compound & space group & theory & mean electron effective mass [m_e] \\
\hline
C$_{20}$H$_{32}$CdN$_{4}$O$_{6}$S$_{2}$ & No. 2 & r2SCAN+rVV10 & 18.00 \\